r2SCAN+rVV10 gives half-Heusler IrSnTa a shear modulus of elasticity of 85 GPa and an elastic modulus (E) of 224 GPa.
r2SCAN gives LiAlSi2O3N2 (P63/mmc) a magnetization M of 0.00 Bohr magnetons per atom.
PBEsol gives VW (Fd-3m) a bulk modulus B of 259 GPa.
LDA gives Ni$_2$PtSi$_6$ (Immm) an enthalpy of formation of -0.46 eV atom⁻¹.
r2SCAN gives CrZr31O15N33 (P1) (remark: the magnetic order is undecided) a magnetization M of 0.01 Bohr magnetons per atom.
r2SCAN+rVV10 gives AsCuK$_2$ (Cmcm) a crystallographic density D$_x$ of 3.33 g/cm³, an E$_{hull}$ (compound itself excluded from the hull) of -27 meV per atom and an energy of cohesion of 2.71 eV atom⁻¹.
r2SCAN predicts that Ba$_4$Nb$_6$O$_{19}$ (I23) has a magnetization M of 0.00 Bohr magnetons per atom.
r2SCAN predicts that BiO$_{32}$Sr$_{12}$Ta$_7$ (P1) has a Debye velocity v$_D$ of 2.75 km s⁻¹, a maximum sound velocity over all directions of 5.33 km s⁻¹, a slowest speed of sound in any crystal direction of 1.85 km s⁻¹, a characteristic acoustic impedance of the polycrystalline material of 30.0 MRayl and a κ$_{min}$ (Cahill, 300 K) of 0.80 W/(m K).